First-principles data

Crystal & Symmetry & Theory & Formation enthalpy [eV/atom] \\
\hline
cubic Cs₂LiBiCl₆ & No. 225 & PET-OMat-S+D3(BJ) (machine-learned potential) & -1.9 \\
cubic TiNi₂B & No. 225 & DFT-LDA & -0.2 \\
YAuGe & P63mc & SevenNet-0 (machine-learned potential) & -0.9 \\
tetragonal BaPbW₂O₈ & No. 82 & GGA-PBEsol & -2.3 \\